Calculated properties

Q: What does GGA-PBE give for GaNi2Tb2Tm4 [Immm]?
A: The energy of formation is -0.38 eV per atom.

Task: estimate the revPBE result for S5Ta2 [C2/m] (remark: doubtful: it includes the strain energy of another functional's geometry).
Answer: energy of formation -0.66 eV per atom

Q: What does AM05 give for FeMnPt6 [P4/mmm] (remark: doubtful: it includes the strain energy of another functional's geometry)?
A: The energy of formation is -0.20 eV per atom.

Q: What does PW91 give for MgO2Zn [R-3m]?
A: The energy of formation is -2.16 eV per atom.